DFT results

LDA + Kubo-Greenwood on PBEsol geometries run on TiSi2 [Fddd, No. 70], S randomly substituted for Si, 6.2 per 100 lattice sites, or 9% of the Si sites, atoms at rest, averaged over directions (remark: over 15% unsure, as the sampled cells differ; the extrapolation to zero broadening is over 20% unsure) finished: residual (zero-temperature) resistivity = 40.8 μΩ cm, residual resistivity per unit defect concentration = 6.6 μΩ cm per % of sites
r²SCAN + Kubo-Greenwood on PBEsol geometries run on NiAl [Pm-3m, No. 221], Ir randomly substituted for Ni, 2.8 per 100 lattice sites, or 6% of the Ni sites, atoms at rest, averaged over directions finished: residual (zero-temperature) resistivity = 11.5 μΩ cm, residual resistivity per unit defect concentration = 4.1 μΩ cm per % of sites
r²SCAN + Kubo-Greenwood on PBEsol geometries run on Al3Sc [Pm-3m, No. 221], Cl randomly substituted for Al, 2.9 per 100 lattice sites, or 4% of the Al sites, atoms at rest, averaged over directions finished: residual (zero-temperature) resistivity = 48.8 μΩ cm, residual resistivity per unit defect concentration = 17 μΩ cm per % of sites
r²SCAN + Kubo-Greenwood on PBEsol geometries run on W [Im-3m, No. 229], Cl randomly substituted for W, 3.0 per 100 lattice sites, atoms at rest, averaged over directions (remark: spin-orbit coupling, which is left out, would probably raise it) finished: residual (zero-temperature) resistivity = 37.9 μΩ cm, residual resistivity per unit defect concentration = 13 μΩ cm per % of sites
LDA + Kubo-Greenwood on PBEsol geometries run on WC [P-6m2, No. 187], Ta randomly substituted for W, 11.8 per 100 lattice sites, or 24% of the W sites, atoms at rest, averaged over directions finished: residual (zero-temperature) resistivity = 26.5 μΩ cm, residual resistivity per unit defect concentration = 2.3 μΩ cm per % of sites
r²SCAN + Kubo-Greenwood on PBEsol geometries run on Co2Si [Pnma, No. 62], site-exchange disorder, long-range order parameter 0.91, where 1 is ordered and 0 random, begun with parallel moments, atoms at rest, averaged over directions, two spin channels in parallel (remark: not checked against measurements; may be somewhat high, as the method gives the perfect crystal a resistivity too; spin mixing could raise it; unreliable and perhaps mostly an artifact, as the method gives even the perfect crystal a sizable resistivity; the host has few or slow carriers, so it may be off severalfold; any ferromagnetism of this host is weak, and may not be real; this functional tends to overestimate metals' moments) finished: residual (zero-temperature) resistivity = 104 μΩ cm
PBEsol + Kubo-Greenwood run on amorphous phase of Co35Mo65, melt-quenched, begun with parallel moments, atoms at rest, two spin channels in parallel (remark: this method missed its lab check on glasses; spin mixing could raise it; a learned potential made the glass) finished: residual electrical resistivity ρ_res = 103 μΩ cm
r²SCAN + Kubo-Greenwood on PBEsol geometries run on Al [Fm-3m, No. 225], Hf randomly substituted for Al, 12.0 per 100 lattice sites, atoms at rest, averaged over directions finished: residual (zero-temperature) resistivity = 62.1 μΩ cm, residual resistivity per unit defect concentration = 5.2 μΩ cm per % of sites